PdNi in P-6m2, +2.25% biaxial strain in the (10-10) plane, other dimensions held | SevenNet-l3i5 (machine-learned potential) | strain energy 14.95 meV per atom | ⟨σ∥⟩ (tension positive) 7.454 GPa
In6P2As3Sb in P3m1, #156, (0001) biaxial strain, ε = +1% | PET-OMAD-S (machine-learned potential) | strain energy 1.157 meV per atom | ⟨σ∥⟩ (tension positive) 0.805 GPa
IrRhO4 in Cmmm, #65, uniaxial strain ∥ [001]: +1.6% | MACE-MPA-0 (machine-learned potential) | strain energy 3.023 meV per atom | axial stress under uniaxial loading (tensile positive) 5.512 GPa
NiSi in Pmmn, #59, uniaxial strain ∥ [010]: +0.5% | PET-OMat-S (machine-learned potential) | strain energy 0.030 meV per atom | axial stress under uniaxial loading (tensile positive) 0.430 GPa
Fe4GeSi3 in R3, #146, (0001) biaxial strain, ε = +1% | PBE | strain energy 2.976 meV per atom | ⟨σ∥⟩ (tension positive) 4.070 GPa
Cd2SeTe in R3m, #160, (0001) biaxial strain, ε = +1% | bond-order (force field) | strain energy 1.573 meV per atom | ⟨σ∥⟩ (tension positive) 0.814 GPa
SnS in Pnma, #62, (010) biaxial strain, ε = -0.8% | SevenNet-0 (machine-learned potential) | strain energy 0.356 meV per atom | ⟨σ∥⟩ (tension positive) -0.259 GPa
cubic perovskite ZrBaO3, uniaxial strain ∥ [111]: -2.4% | PET-MAD-S 1.6 (machine-learned potential) | strain energy 6.126 meV per atom | axial stress under uniaxial loading (tensile positive) -5.522 GPa
marcasite-type RuSb2 in Pnnm, #58, (001) biaxial strain, ε = -2% | TPSS | strain energy 18.53 meV per atom | ⟨σ∥⟩ (tension positive) -7.091 GPa
Ga7Cs in R-3m, #166, uniaxial strain ∥ [1-100]: -4.5% | PET-OMAD-S (machine-learned potential) | strain energy 9.432 meV per atom | axial stress under uniaxial loading (tensile positive) -2.981 GPa
YFe2Si2 in I4/mmm, -1% biaxial strain in the (001) plane | PET-OMat-S (machine-learned potential) | strain energy 2.016 meV per atom | ⟨σ∥⟩ (tension positive) -2.127 GPa
rutile SnO2 in P42/mnm, #136, (001) biaxial strain, ε = +1.6% | rigid-ion Morse (force field) | strain energy 7.613 meV per atom | ⟨σ∥⟩ (tension positive) 6.195 GPa